DFT results

CH3-functionalized silicon (111) with a single Si-CH3 bond at each outermost atom, etch step (*Si)3Si(CH3) + HCl(g) → (*Si)2SiCl(CH3) + *SiH (HCl breaking the Si-Si back bond), 1.15 nm² slab model by r2SCAN+rVV10 => ΔZPE‡ (relative to the adsorbed state) -0.01 eV, ZPE correction to the transition-state energy relative to the separated reactants 0.01 eV, vibrational zero-point correction to ΔE_ads of the unreacted molecule 0.02 eV, ZPE(product) − ZPE(separated reactants) 0.10 eV